Relaxed structures from a DFT study of the aqueous cleavage of the Si-Si bond of SiH(OH)-SiH2 in the ring SiH(OH)(SiH2)5 (a cluster model of amorphous silicon) by OH⁻; 3 further explicit waters

They can include metastable forms and fragments. Learned potentials proposed many of the starting structures.

The reactants' complex (19 H, 5 O and 6 Si atoms, charge -1, singlet), relaxed in B3LYP-D4 in a continuum of water:
30
pbc="F F F"
O -1.484 0.433 0.209
Si -1.031 -0.639 1.33
Si 0.8 0.14 2.607
Si 2.639 0.552 1.205
Si 3.289 -1.448 0.162
Si 1.491 -2.333 -1.062
Si -0.337 -2.685 0.369
O -3.933 1.469 0.042
O -1.776 2.769 -2.57
O -1.674 -0.049 -2.365
O -0.576 2.885 -0.014
H -3.86 2.046 -0.733
H -2.131 -0.966 2.299
H 0.468 1.383 3.365
H 1.219 -0.884 3.609
H 2.256 1.535 0.151
H 3.788 1.137 1.954
H 3.68 -2.429 1.214
H 4.475 -1.233 -0.714
H 1.119 -1.357 -2.126
H 1.908 -3.591 -1.746
H -1.437 -3.35 -0.391
H 0.102 -3.641 1.429
H -3.023 1.064 0.129
H -1.769 1.788 -2.627
H -1.34 2.938 -1.705
H -1.567 0.073 -1.371
H -0.814 -0.377 -2.668
H 0.387 2.838 -0.104
H -0.871 1.932 0.119

The products' complex (19 H, 5 O and 6 Si atoms, charge -1, singlet), relaxed in B3LYP-D4 in a continuum of water:
30
pbc="F F F"
O -2.599 -2.872 0.279
Si -2.305 -1.516 -0.651
Si -1.802 0.268 0.823
Si 0.358 0.067 1.724
Si 1.965 0.632 0.111
Si 1.445 2.766 -0.72
Si 0.947 4.206 1.064
O -1.129 -1.698 -1.721
O 0.887 -3.204 -1.045
O -0.289 -3.998 1.266
O -0.356 0.205 -3.371
H 1.659 -2.626 -0.948
H -3.642 -1.26 -1.276
H -1.828 1.586 0.12
H -2.775 0.383 1.952
H 0.554 1.015 2.86
H 0.604 -1.303 2.254
H 2.005 -0.363 -0.995
H 3.323 0.684 0.724
H 0.255 2.683 -1.613
H 2.573 3.323 -1.518
H -0.251 3.713 1.793
H 0.674 5.589 0.588
H 2.088 4.254 2.017
H -1.808 -3.283 0.708
H 0.129 -2.59 -1.328
H 0.054 -3.461 1.997
H 0.251 -3.728 0.477
H -0.662 -0.497 -2.717
H -0.321 1.024 -2.855

An intermediate (19 H, 5 O and 6 Si atoms, charge -1, singlet), relaxed in B3LYP-D4 in a continuum of water:
30
pbc="F F F"
O -0.073 -0.905 1.381
Si -1.216 -0.963 0.108
Si 0.293 -2.572 -1.203
Si 2.539 -1.915 -1.492
Si 2.608 0.173 -2.562
Si 1.035 1.601 -1.563
Si -1.08 0.574 -1.675
O -2.244 0.107 1.138
O 0.477 1.207 3.097
O -2.142 -0.016 3.886
O -1.482 2.669 1.693
H 0.753 -1.375 1.203
H -2.27 -2.027 0.033
H 0.394 -3.956 -0.61
H -0.208 -2.84 -2.594
H 3.157 -1.71 -0.145
H 3.445 -2.864 -2.211
H 3.975 0.774 -2.549
H 2.219 0.014 -3.993
H 1.042 2.932 -2.24
H 1.412 1.841 -0.141
H -1.147 -0.099 -3.006
H -2.128 1.643 -1.694
H -3.144 0.169 0.785
H 0.353 0.437 2.495
H -0.09 1.89 2.678
H -2.258 -0.039 2.905
H -1.261 0.391 3.976
H -1.184 3.097 0.877
H -1.778 1.761 1.421

An intermediate (19 H, 5 O and 6 Si atoms, charge -1, singlet), relaxed in B3LYP-D4 in a continuum of water:
30
pbc="F F F"
O 1.508 0.133 2.321
Si 0.572 1.46 2.039
Si -1.727 0.946 2.158
Si -2.254 -1.302 1.695
Si -3.084 -1.607 -0.479
Si -1.337 -1.357 -2.025
Si -0.496 0.851 -1.999
O 2.885 -0.372 -1.682
O 1.76 -1.732 0.419
O 3.534 1.911 -0.297
O 0.942 2.185 0.595
H 1.545 -0.584 1.628
H 0.958 2.426 3.097
H -2.167 1.231 3.558
H -2.522 1.846 1.276
H -3.257 -1.759 2.702
H -1.043 -2.146 1.89
H -4.159 -0.595 -0.698
H -3.746 -2.946 -0.548
H -1.814 -1.939 -3.324
H -0.313 -2.343 -1.546
H -1.578 1.463 -2.877
H 0.546 0.634 -3.1
H 2.159 -0.095 -2.268
H 2.152 -1.269 -0.366
H 0.922 -2.098 0.096
H 2.626 2.109 0.038
H 0.445 1.812 -0.216
H 3.169 0.465 -1.237
H 3.773 2.671 -0.848
